Relaxed structures from a DFT study of SiH3CH3 adsorbed on Ni/Si-terminated NiSi(111) precovered with 6.9 Cl per nm²

They can include metastable forms and reference structures, such as a clean host or a free molecule. Learned potentials proposed many of the starting structures, and made any amorphous part.

A slab (CCl8H6Ni42Si49), relaxed in rev-vdW-DF2 with the first 51 atoms held:
106
Lattice="12.2077 0 0 -3.6401 9.4845 0 0 0 27.5" pbc="T T F"
Si 10.925 0.632 6
Si 5.643 3.794 6
Si 0.36 6.955 6
Ni 10.224 2.833 6.214
Ni 4.942 5.995 6.214
Ni -0.341 9.156 6.214
Si 5.426 0.475 6.349
Si 0.144 3.637 6.349
Si 7.069 6.798 6.349
Si 1.746 1.488 6.425
Si 8.671 4.65 6.425
Si 3.389 7.811 6.425
Ni 3.874 2.291 6.56
Ni -1.409 5.453 6.56
Ni 5.516 8.614 6.56
Si 8.455 1.331 6.774
Si 3.172 4.492 6.774
Si -2.11 7.654 6.774
Ni 6.365 2.25 7.511
Ni 1.083 5.412 7.511
Ni 8.008 8.573 7.511
Ni -0.119 1.743 7.78
Ni 6.806 4.905 7.78
Ni 1.523 8.066 7.78
Si 9.998 2.662 8.517
Si 4.716 5.824 8.517
Si -0.567 8.985 8.517
Ni 2.372 1.702 8.731
Ni 9.297 4.863 8.731
Ni 4.015 8.025 8.731
Si 6.102 0.357 8.942
Si 4.499 2.505 8.866
Si 0.82 3.518 8.942
Si -0.783 5.667 8.866
Si 7.745 6.68 8.942
Si 6.142 8.828 8.866
Ni 8.229 1.16 9.077
Ni 2.947 4.321 9.077
Ni -2.336 7.483 9.077
Si 0.603 0.2 9.291
Si 7.528 3.361 9.291
Si 2.246 6.522 9.291
Ni 10.721 1.119 10.028
Ni 5.438 4.28 10.028
Ni 0.156 7.441 10.028
Ni 4.236 0.612 10.296
Ni -1.046 3.773 10.296
Ni 5.879 6.934 10.296
Si 2.147 1.531 11.033
Si 9.072 4.692 11.033
Si 3.789 7.854 11.033
Ni 1.438 3.751 11.201
Ni 8.374 6.934 11.211
Ni 6.696 0.58 11.289
Si 8.845 1.392 11.414
Si 5.154 2.397 11.395
Si 3.577 4.532 11.412
Si -0.133 5.557 11.429
Si -1.699 7.717 11.422
Si 6.793 8.728 11.399
Ni 2.029 6.308 11.505
Ni 0.39 0.042 11.563
Ni 7.315 3.213 11.584
Si -0.315 2.243 11.766
Si 6.638 5.415 11.752
Si 1.294 8.528 11.854
Ni 4.464 6.263 12.71
Ni 3.277 2.644 12.824
Ni 9.693 3.114 12.775
Ni -1.984 5.792 12.845
Ni 4.943 8.955 12.847
Ni -0.864 9.431 12.798
Si 1.278 3.519 13.548
Si 6.565 0.289 13.647
Ni 5.75 2.472 13.563
Ni 0.498 5.71 13.603
Si 8.23 6.678 13.551
Ni 7.387 8.84 13.569
Si 2.541 6.598 13.774
Ni -0.512 1.917 13.914
Ni 6.468 5.045 13.902
Si 0.871 0.073 13.991
Si 7.807 3.139 14.016
Si 4.299 4.28 14.073
Ni 1.115 8.3 14.125
Si 9.528 1.11 14.165
Si -1.054 7.422 14.164
Si 4.127 1.081 14.309
Si -1.071 4.174 14.281
Si 5.858 7.301 14.257
H 0.863 8.19 15.739
Cl 0.547 1.133 15.901
Cl 7.552 4.249 15.903
Cl 3.733 4.496 16.09
Cl 9.152 1.179 16.244
Cl -1.722 7.495 16.189
Cl 5.68 7.337 16.329
Cl 3.798 1.315 16.359
Cl -1.217 4.212 16.356
H 2.807 6.922 16.546
H 2.881 9.367 16.673
Si 2.025 8.158 16.792
H 0.489 7.112 18.425
C 1.091 8.031 18.408
H 0.43 8.891 18.571
H 1.824 7.985 19.229

A slab (CCl8H6Ni42Si49), relaxed in rev-vdW-DF2 with the first 51 atoms held:
106
Lattice="12.2077 0 0 -3.6401 9.4845 0 0 0 27.5" pbc="T T F"
Si 10.925 0.632 6
Si 5.643 3.794 6
Si 0.36 6.955 6
Ni 10.224 2.833 6.214
Ni 4.942 5.995 6.214
Ni -0.341 9.156 6.214
Si 5.426 0.475 6.349
Si 0.144 3.637 6.349
Si 7.069 6.798 6.349
Si 1.746 1.488 6.425
Si 8.671 4.65 6.425
Si 3.389 7.811 6.425
Ni 3.874 2.291 6.56
Ni -1.409 5.453 6.56
Ni 5.516 8.614 6.56
Si 8.455 1.331 6.774
Si 3.172 4.492 6.774
Si -2.11 7.654 6.774
Ni 6.365 2.25 7.511
Ni 1.083 5.412 7.511
Ni 8.008 8.573 7.511
Ni -0.119 1.743 7.78
Ni 6.806 4.905 7.78
Ni 1.523 8.066 7.78
Si 9.998 2.662 8.517
Si 4.716 5.824 8.517
Si -0.567 8.985 8.517
Ni 2.372 1.702 8.731
Ni 9.297 4.863 8.731
Ni 4.015 8.025 8.731
Si 6.102 0.357 8.942
Si 4.499 2.505 8.866
Si 0.82 3.518 8.942
Si -0.783 5.667 8.866
Si 7.745 6.68 8.942
Si 6.142 8.828 8.866
Ni 8.229 1.16 9.077
Ni 2.947 4.321 9.077
Ni -2.336 7.483 9.077
Si 0.603 0.2 9.291
Si 7.528 3.361 9.291
Si 2.246 6.522 9.291
Ni 10.721 1.119 10.028
Ni 5.438 4.28 10.028
Ni 0.156 7.441 10.028
Ni 4.236 0.612 10.296
Ni -1.046 3.773 10.296
Ni 5.879 6.934 10.296
Si 2.147 1.531 11.033
Si 9.072 4.692 11.033
Si 3.789 7.854 11.033
Ni 1.438 3.751 11.201
Ni 8.375 6.934 11.211
Ni 6.696 0.58 11.289
Si 8.845 1.391 11.414
Si 5.154 2.397 11.395
Si 3.578 4.532 11.412
Si -0.133 5.557 11.429
Si -1.699 7.717 11.422
Si 6.793 8.728 11.399
Ni 2.029 6.308 11.505
Ni 0.39 0.042 11.563
Ni 7.314 3.213 11.584
Si -0.315 2.243 11.766
Si 6.638 5.415 11.752
Si 1.294 8.527 11.854
Ni 4.464 6.263 12.71
Ni 3.277 2.643 12.825
Ni 9.693 3.114 12.775
Ni -1.984 5.791 12.845
Ni 4.943 8.955 12.847
Ni -0.864 9.431 12.798
Si 1.278 3.519 13.548
Si 6.565 0.289 13.647
Ni 5.75 2.471 13.563
Ni 0.497 5.71 13.603
Si 8.23 6.678 13.55
Ni 7.387 8.84 13.569
Si 2.54 6.598 13.774
Ni -0.512 1.917 13.914
Ni 6.469 5.045 13.902
Si 0.871 0.073 13.99
Si 7.807 3.139 14.016
Si 4.299 4.28 14.073
Ni 1.114 8.3 14.125
Si 9.528 1.109 14.165
Si -1.054 7.422 14.164
Si 4.127 1.081 14.309
Si -1.071 4.174 14.281
Si 5.858 7.301 14.257
H 0.863 8.19 15.739
Cl 0.548 1.133 15.901
Cl 7.552 4.249 15.903
Cl 3.734 4.495 16.09
Cl 9.152 1.179 16.244
Cl -1.722 7.495 16.188
Cl 5.68 7.337 16.329
Cl 3.798 1.314 16.36
Cl -1.217 4.211 16.356
H 2.807 6.921 16.544
H 2.881 9.366 16.674
Si 2.024 8.156 16.793
H 0.485 7.11 18.422
C 1.091 8.027 18.409
H 0.434 8.889 18.577
H 1.825 7.973 19.228

A slab (CCl8H6Ni42Si49), relaxed in rev-vdW-DF2 with the first 51 atoms held:
106
Lattice="12.2077 0 0 -3.6401 9.4845 0 0 0 27.5" pbc="T T F"
Si 10.925 0.632 6
Si 5.643 3.794 6
Si 0.36 6.955 6
Ni 10.224 2.833 6.214
Ni 4.942 5.995 6.214
Ni -0.341 9.156 6.214
Si 5.426 0.475 6.349
Si 0.144 3.637 6.349
Si 7.069 6.798 6.349
Si 1.746 1.488 6.425
Si 8.671 4.65 6.425
Si 3.389 7.811 6.425
Ni 3.874 2.291 6.56
Ni -1.409 5.453 6.56
Ni 5.516 8.614 6.56
Si 8.455 1.331 6.774
Si 3.172 4.492 6.774
Si -2.11 7.654 6.774
Ni 6.365 2.25 7.511
Ni 1.083 5.412 7.511
Ni 8.008 8.573 7.511
Ni -0.119 1.743 7.78
Ni 6.806 4.905 7.78
Ni 1.523 8.066 7.78
Si 9.998 2.662 8.517
Si 4.716 5.824 8.517
Si -0.567 8.985 8.517
Ni 2.372 1.702 8.731
Ni 9.297 4.863 8.731
Ni 4.015 8.025 8.731
Si 6.102 0.357 8.942
Si 4.499 2.505 8.866
Si 0.82 3.518 8.942
Si -0.783 5.667 8.866
Si 7.745 6.68 8.942
Si 6.142 8.828 8.866
Ni 8.229 1.16 9.077
Ni 2.947 4.321 9.077
Ni -2.336 7.483 9.077
Si 0.603 0.2 9.291
Si 7.528 3.361 9.291
Si 2.246 6.522 9.291
Ni 10.721 1.119 10.028
Ni 5.438 4.28 10.028
Ni 0.156 7.441 10.028
Ni 4.236 0.612 10.296
Ni -1.046 3.773 10.296
Ni 5.879 6.934 10.296
Si 2.147 1.531 11.033
Si 9.072 4.692 11.033
Si 3.789 7.854 11.033
Ni 6.733 0.611 11.209
Ni 8.364 6.911 11.196
Ni 1.411 3.741 11.294
Si 8.869 1.393 11.429
Si 5.154 2.405 11.399
Si 3.562 4.553 11.413
Si -0.127 5.558 11.396
Si -1.706 7.69 11.413
Si 6.799 8.718 11.431
Ni -3.25 9.474 11.512
Ni 7.318 3.199 11.558
Ni 2.033 6.372 11.58
Si 6.613 5.402 11.764
Si 1.359 8.576 11.751
Si -0.349 2.205 11.86
Ni -0.821 9.425 12.699
Ni 3.305 2.632 12.842
Ni 9.702 3.106 12.812
Ni -2.003 5.797 12.825
Ni 4.408 6.277 12.778
Ni 4.942 8.95 12.838
Si 6.58 0.342 13.545
Si 8.201 6.677 13.542
Ni 5.754 2.513 13.569
Ni 0.471 5.634 13.563
Ni 7.432 8.874 13.607
Si 1.284 3.444 13.657
Si 0.906 0.297 13.783
Ni 6.408 5.09 13.913
Ni 1.174 8.208 13.9
Si 7.797 3.269 13.992
Si 2.523 6.321 14.015
Ni -0.528 1.973 14.131
Si -0.987 7.439 14.067
Si 4.21 0.98 14.248
Si 9.527 1.09 14.152
Si 4.253 4.269 14.151
Si -1.142 4.239 14.32
Si 5.854 7.346 14.282
H -0.48 1.894 15.878
Cl 7.482 4.321 15.907
Cl 2.261 7.417 15.91
Cl 8.77 1.175 16.137
Cl -1.63 7.715 16.058
Cl 3.87 4.349 16.229
Cl 3.982 0.992 16.315
Cl -1.456 4.493 16.365
Cl 5.701 7.387 16.355
H 0.18 0.096 17.324
Si -0.172 1.542 17.36
H 2.097 2.564 17.364
C 1.201 2.628 17.993
H 0.881 3.677 18.044
H 10.767 1.763 18.101
H 1.475 2.297 19.008

A slab (CCl8H6Ni42Si49), relaxed in rev-vdW-DF2 with the first 51 atoms held:
106
Lattice="12.2077 0 0 -3.6401 9.4845 0 0 0 27.5" pbc="T T F"
Si 10.925 0.632 6
Si 5.643 3.794 6
Si 0.36 6.955 6
Ni 10.224 2.833 6.214
Ni 4.942 5.995 6.214
Ni -0.341 9.156 6.214
Si 5.426 0.475 6.349
Si 0.144 3.637 6.349
Si 7.069 6.798 6.349
Si 1.746 1.488 6.425
Si 8.671 4.65 6.425
Si 3.389 7.811 6.425
Ni 3.874 2.291 6.56
Ni -1.409 5.453 6.56
Ni 5.516 8.614 6.56
Si 8.455 1.331 6.774
Si 3.172 4.492 6.774
Si -2.11 7.654 6.774
Ni 6.365 2.25 7.511
Ni 1.083 5.412 7.511
Ni 8.008 8.573 7.511
Ni -0.119 1.743 7.78
Ni 6.806 4.905 7.78
Ni 1.523 8.066 7.78
Si 9.998 2.662 8.517
Si 4.716 5.824 8.517
Si -0.567 8.985 8.517
Ni 2.372 1.702 8.731
Ni 9.297 4.863 8.731
Ni 4.015 8.025 8.731
Si 6.102 0.357 8.942
Si 4.499 2.505 8.866
Si 0.82 3.518 8.942
Si -0.783 5.667 8.866
Si 7.745 6.68 8.942
Si 6.142 8.828 8.866
Ni 8.229 1.16 9.077
Ni 2.947 4.321 9.077
Ni -2.336 7.483 9.077
Si 0.603 0.2 9.291
Si 7.528 3.361 9.291
Si 2.246 6.522 9.291
Ni 10.721 1.119 10.028
Ni 5.438 4.28 10.028
Ni 0.156 7.441 10.028
Ni 4.236 0.612 10.296
Ni -1.046 3.773 10.296
Ni 5.879 6.934 10.296
Si 2.147 1.531 11.033
Si 9.072 4.692 11.033
Si 3.789 7.854 11.033
Ni 1.436 3.75 11.192
Ni 8.375 6.935 11.219
Ni 6.694 0.58 11.293
Si 8.846 1.393 11.415
Si 5.16 2.396 11.386
Si 3.573 4.53 11.407
Si -0.13 5.556 11.439
Si -1.697 7.715 11.429
Si 6.795 8.729 11.399
Ni 2.028 6.313 11.511
Ni 0.39 0.043 11.569
Ni 7.32 3.211 11.573
Si -0.315 2.243 11.766
Si 6.643 5.415 11.754
Si 1.294 8.527 11.862
Ni 4.462 6.263 12.691
Ni 3.282 2.632 12.808
Ni 9.693 3.113 12.784
Ni 4.942 8.958 12.835
Ni -0.86 9.428 12.803
Ni -1.982 5.793 12.853
Ni 5.768 2.476 13.548
Si 1.278 3.511 13.537
Ni 0.508 5.712 13.615
Si 8.222 6.672 13.56
Ni 7.38 8.828 13.576
Si 6.568 0.281 13.657
Si 2.55 6.628 13.778
Ni -0.508 1.908 13.913
Ni 6.458 5.062 13.908
Si 0.868 0.05 13.997
Si 7.812 3.183 14.016
Si 4.306 4.272 14.033
Ni 1.117 8.296 14.133
Si 9.534 1.105 14.159
Si -1.041 7.416 14.184
Si 4.152 1.08 14.295
Si -1.064 4.172 14.283
Si 5.822 7.311 14.259
Cl 0.572 1.135 15.896
Cl 7.527 4.271 15.918
H 1.267 8.058 15.947
Cl 3.637 4.53 16.014
Cl 9.095 1.181 16.224
Cl -1.696 7.489 16.206
Cl 3.858 1.357 16.329
Cl 5.488 7.355 16.311
Cl -1.227 4.193 16.358
Si 1.585 8.155 17.466
H 2.724 9.114 17.554
H 1.32 5.696 17.777
H 3.028 6.183 17.981
H 0.368 8.698 18.119
C 1.989 6.475 18.173
H 1.84 6.526 19.263

A slab (CCl8H6Ni42Si49), relaxed in rev-vdW-DF2 with the first 51 atoms held:
106
Lattice="12.2077 0 0 -3.6401 9.4845 0 0 0 27.5" pbc="T T F"
Si 10.925 0.632 6
Si 5.643 3.794 6
Si 0.36 6.955 6
Ni 10.224 2.833 6.214
Ni 4.942 5.995 6.214
Ni -0.341 9.156 6.214
Si 5.426 0.475 6.349
Si 0.144 3.637 6.349
Si 7.069 6.798 6.349
Si 1.746 1.488 6.425
Si 8.671 4.65 6.425
Si 3.389 7.811 6.425
Ni 3.874 2.291 6.56
Ni -1.409 5.453 6.56
Ni 5.516 8.614 6.56
Si 8.455 1.331 6.774
Si 3.172 4.492 6.774
Si -2.11 7.654 6.774
Ni 6.365 2.25 7.511
Ni 1.083 5.412 7.511
Ni 8.008 8.573 7.511
Ni -0.119 1.743 7.78
Ni 6.806 4.905 7.78
Ni 1.523 8.066 7.78
Si 9.998 2.662 8.517
Si 4.716 5.824 8.517
Si -0.567 8.985 8.517
Ni 2.372 1.702 8.731
Ni 9.297 4.863 8.731
Ni 4.015 8.025 8.731
Si 6.102 0.357 8.942
Si 4.499 2.505 8.866
Si 0.82 3.518 8.942
Si -0.783 5.667 8.866
Si 7.745 6.68 8.942
Si 6.142 8.828 8.866
Ni 8.229 1.16 9.077
Ni 2.947 4.321 9.077
Ni -2.336 7.483 9.077
Si 0.603 0.2 9.291
Si 7.528 3.361 9.291
Si 2.246 6.522 9.291
Ni 10.721 1.119 10.028
Ni 5.438 4.28 10.028
Ni 0.156 7.441 10.028
Ni 4.236 0.612 10.296
Ni -1.046 3.773 10.296
Ni 5.879 6.934 10.296
Si 2.147 1.531 11.033
Si 9.072 4.692 11.033
Si 3.789 7.854 11.033
Ni 1.436 3.748 11.19
Ni 6.705 0.588 11.269
Ni 8.365 6.927 11.258
Si 8.849 1.393 11.41
Si 5.157 2.398 11.388
Si 3.57 4.527 11.412
Si -0.128 5.557 11.449
Si -1.706 7.705 11.412
Si 6.796 8.732 11.394
Ni 2.034 6.323 11.53
Ni 0.389 0.057 11.607
Ni 7.318 3.212 11.572
Si -0.319 2.25 11.763
Si 6.618 5.404 11.773
Si 1.313 8.534 11.775
Ni 4.442 6.251 12.707
Ni -0.851 9.441 12.722
Ni 3.286 2.63 12.825
Ni 9.708 3.103 12.775
Ni 4.939 8.957 12.817
Ni -1.989 5.785 12.873
Ni 5.76 2.478 13.542
Si 1.299 3.534 13.54
Si 6.57 0.271 13.64
Ni 0.497 5.714 13.62
Si 8.216 6.654 13.619
Ni 7.353 8.799 13.578
Ni -0.447 1.851 13.901
Ni 6.449 5.044 13.937
Si 2.549 6.595 13.863
Ni 1.104 8.27 13.949
Si 7.816 3.128 14.004
Si -2.758 9.339 14.004
Si 4.274 4.262 14.087
Si 9.555 1.098 14.155
Si -1.056 7.443 14.188
Si 4.19 1.022 14.256
Si -1.05 4.132 14.272
Si 5.776 7.302 14.267
Cl 0.701 1.066 15.835
Cl 7.483 4.159 15.917
Cl 3.664 4.388 16.099
Cl 9.182 1.158 16.23
Cl 4.112 1.058 16.331
Cl -1.245 4.15 16.334
Cl 5.248 7.365 16.269
Cl -1.081 7.511 16.298
H 8.251 6.921 16.716
Si 8.222 6.912 18.212
H 7.357 9.233 18.452
H 7.006 6.159 18.645
H -3.078 9.193 18.608
H 9.426 6.169 18.695
C 8.201 8.667 18.873
H 8.107 8.671 19.968

A slab (CCl8H6Ni42Si49), relaxed in rev-vdW-DF2 with the first 51 atoms held:
106
Lattice="12.2077 0 0 -3.6401 9.4845 0 0 0 27.5" pbc="T T F"
Si 10.925 0.632 6
Si 5.643 3.794 6
Si 0.36 6.955 6
Ni 10.224 2.833 6.214
Ni 4.942 5.995 6.214
Ni -0.341 9.156 6.214
Si 5.426 0.475 6.349
Si 0.144 3.637 6.349
Si 7.069 6.798 6.349
Si 1.746 1.488 6.425
Si 8.671 4.65 6.425
Si 3.389 7.811 6.425
Ni 3.874 2.291 6.56
Ni -1.409 5.453 6.56
Ni 5.516 8.614 6.56
Si 8.455 1.331 6.774
Si 3.172 4.492 6.774
Si -2.11 7.654 6.774
Ni 6.365 2.25 7.511
Ni 1.083 5.412 7.511
Ni 8.008 8.573 7.511
Ni -0.119 1.743 7.78
Ni 6.806 4.905 7.78
Ni 1.523 8.066 7.78
Si 9.998 2.662 8.517
Si 4.716 5.824 8.517
Si -0.567 8.985 8.517
Ni 2.372 1.702 8.731
Ni 9.297 4.863 8.731
Ni 4.015 8.025 8.731
Si 6.102 0.357 8.942
Si 4.499 2.505 8.866
Si 0.82 3.518 8.942
Si -0.783 5.667 8.866
Si 7.745 6.68 8.942
Si 6.142 8.828 8.866
Ni 8.229 1.16 9.077
Ni 2.947 4.321 9.077
Ni -2.336 7.483 9.077
Si 0.603 0.2 9.291
Si 7.528 3.361 9.291
Si 2.246 6.522 9.291
Ni 10.721 1.119 10.028
Ni 5.438 4.28 10.028
Ni 0.156 7.441 10.028
Ni 4.236 0.612 10.296
Ni -1.046 3.773 10.296
Ni 5.879 6.934 10.296
Si 2.147 1.531 11.033
Si 9.072 4.692 11.033
Si 3.789 7.854 11.033
Ni 6.725 0.607 11.228
Ni 8.366 6.908 11.19
Ni 1.42 3.75 11.272
Si 8.862 1.382 11.419
Si 5.154 2.406 11.399
Si 3.565 4.551 11.416
Si -0.126 5.56 11.396
Si -1.709 7.691 11.417
Ni 0.393 0.001 11.534
Si 6.802 8.718 11.452
Ni 7.315 3.211 11.579
Ni 2.036 6.372 11.573
Si -0.33 2.213 11.78
Si 6.61 5.41 11.764
Si 1.341 8.569 11.761
Ni -0.839 9.415 12.725
Ni 3.301 2.627 12.832
Ni 9.694 3.112 12.755
Ni -1.997 5.789 12.833
Ni 4.415 6.268 12.778
Ni 4.936 8.951 12.859
Si 8.212 6.69 13.536
Si 6.577 0.343 13.569
Ni 5.736 2.497 13.578
Si 1.276 3.409 13.639
Ni 0.485 5.626 13.555
Ni 7.424 8.877 13.635
Si 0.905 0.279 13.865
Ni 6.439 5.051 13.907
Ni 1.165 8.209 13.916
Ni -0.554 1.935 13.956
Si 7.803 3.155 13.996
Si 2.532 6.327 14.012
Si -0.995 7.414 14.094
Si 9.512 1.097 14.192
Si 4.263 4.257 14.157
Si 4.176 0.979 14.266
Si -1.098 4.177 14.269
Si 5.859 7.319 14.275
Cl 7.584 4.297 15.866
Cl 2.256 7.421 15.908
Cl -1.592 7.555 16.112
Cl 3.82 4.319 16.219
Cl 3.86 0.999 16.31
Cl 9.044 1.179 16.255
Cl -1.24 4.155 16.338
Cl 5.671 7.314 16.339
H 0.392 1.205 16.752
Si 0.429 0.99 18.237
H 8.252 8.098 18.164
H 6.891 9.18 18.53
H 1.853 0.786 18.636
C 7.956 8.993 18.728
H -0.07 2.237 18.891
H 8.075 8.777 19.799
